At the TASK level, an Si₂=O• centre in place of the Si₂=N• dangling bond near the interface of Si$_3$N$_4$ on the polar faces of Al$_{0.25}$Ga$_{0.75}$N (1.8 Å into the amorphous Si3N4 from interface 2, the N face, (000-1), of Al0.25Ga0.75N against Si3N4) (remark: one site in one model; the defect moves or rebonds away from this site; the same calculation in HSE06 missed its lab check) shows a 0/-2 CTL relative to the Al$_{0.25}$Ga$_{0.75}$N VBM of 3.38 eV. According to TASK, N on O's site near the interface of Al2O3 on Al0.25Ga0.75N(0001) (2.9 Å into the amorphous Al2O3 from interface 2, the N face, (000-1), of Al0.25Ga0.75N against Al2O3, at a site bonded to 3 Al) (remark: one site in one model; the same calculation in HSE06 missed its lab check) has a 0/-1 CTL relative to the Al$_{0.25}$Ga$_{0.75}$N VBM of 1.33 eV. At the HSE06 level, an Al vacancy near the interface of SiO$_2$ on polar Al$_{0.25}$Ga$_{0.75}$N surfaces (3.9 Å into the Al0.25Ga0.75N from interface 2, the N face, (000-1), of Al0.25Ga0.75N against SiO2, at a site bonded to 4 N) (remark: one site in one model; a metastable level; the defect moves or rebonds away from this site; not converged with the cell's size; a broken-symmetry spin state; this method missed its lab check) shows a +2/+1 CTL relative to the Al$_{0.25}$Ga$_{0.75}$N VBM of 1.17 eV, a trap level (+2/+1) below E$_C$ of Al$_{0.25}$Ga$_{0.75}$N of 2.55 eV, an E$_t$ − E$_v$ (+2/+1), a-SiO$_2$ of 2.10 eV and a conduction band minimum of amorphous SiO$_2$ minus the (+2/+1) charge transition level of 5.38 eV.